First-principles data

the gas-phase reaction Ge(NMe2)2(OiPr)2 → Ge(NMe2)(OiPr)2 + NMe2 was studied in a collision-limit estimate on ωB97M-V//PBE0-D3(BJ) (remark: not checked against measurements), where its log10 k_∞ (s⁻¹), upper bound, 200 °C equals -13.7, its log10 k_∞ (s⁻¹), upper bound, 300 °C equals -7.7 and its log10 k_∞ (s⁻¹), upper bound, 400 °C equals -3.5.

Within a collision-limit estimate on ωB97M(2)//PBE0-D3(BJ), the gas-phase reaction Hf(NMe2)4 → Hf(NMe2)3 + NMe2 (remark: not checked against measurements) is found to have a log10 k_∞ (s⁻¹), upper bound, 200 °C of -24.5, a log10 k_∞ (s⁻¹), upper bound, 300 °C of -16.8 and a log10 k_∞ (s⁻¹), upper bound, 400 °C of -11.5.

Within a collision-limit estimate on PBE0-D3(BJ), the gas-phase reaction In(OAc)3 → In(OAc)2 + OAc (remark: not checked against measurements) is found to have a log10 k_∞ (s⁻¹), upper bound, 200 °C of -21.9, a log10 k_∞ (s⁻¹), upper bound, 300 °C of -14.6 and a log10 k_∞ (s⁻¹), upper bound, 400 °C of -9.5.

Within a collision-limit estimate on ωB97M(2)//PBE0-D3(BJ), the gas-phase reaction SiH3I → SiH3 + I (remark: not checked against measurements) is found to have a log10 k_∞ (s⁻¹), upper bound, 200 °C of -17.6, a log10 k_∞ (s⁻¹), upper bound, 300 °C of -11.6 and a log10 k_∞ (s⁻¹), upper bound, 400 °C of -7.5.